Crystal, Space group, Functional, ρ [g/cm3], Energy above the lowest-energy combination of other phases [meV per atom], Cohesive energy E_c [eV per atom]
Cs₃HfLu₃O₈, "P6₃/m, No. 176", r2SCAN, 7.40, 35, 6.04